Computed values

[a mean-field microkinetic model on r2SCAN+rVV10//rev-vdW-DF2 (worse than guessing on published processes)] thermally driven ALD of Ir on Ir(211) with iridium 2,4-pentanedionate, Ir(C5H7O2)3, followed by O2, doses: 10 Pa for 2 s then 100 Pa for 10 s, with 5 s purges, acac: acetylacetonate (remark: this model missed its lab check; every site acts as a step edge in the model; the model has no sink for the precursor's carbon, so any that stays limits growth; crowding rests on a rough rule; self-limited growth): net Ir growth per cycle (200 °C) = 0.87 atoms/nm², net Ir growth per cycle (300 °C) = 1.4 atoms/nm², net Ir growth per cycle (400 °C) = 1.8 atoms/nm²